DFT results

| Crystal | System | Theory | Remark | Result |
|---|---|---|---|---|
| polar o-phase (Pca21) Hf0.5Zr0.5O2 (101) film with 8 layers of metal ions and vacuum on both sides | c as the polar axis, Hf layers alternating with Zr layers, 37 Å² surface cell with 2 H⁺ bound to the negative side and 2 OH⁻ to the positive side | r²SCAN on r²SCAN+rVV10 geometries | not checked against measurements; includes the effect of the field from its faces' net charge; the bare film is only metastable; it may have no barrier to the lower form; only metastable | reaction energy ΔE per +/− charge pair deposited on the surfaces of the adsorbate-free slab, with H2O as reactant (negative if downhill) -1.827 eV |
| unsupported 6-cation-layer ZrO2 (100) slab cleaved from the antipolar Pbca phase | indexed using lattice constants 10.1 × 5.3 × 5.1 Å, O-to-N exchange, 1 × (3 O out, 2 N in) per face per lateral cell of 27 Å² | r²SCAN+rVV10 | not checked against measurements; the bare film is only metastable | reaction energy ΔE of the bare slab with NH3, giving off H2O, per 3 O removed and 2 N incorporated (ΔE < 0 favourable) 5.046 eV; ΔIP vs. bare film (bulk VBM reference, mean of both surfaces) -1.64 eV |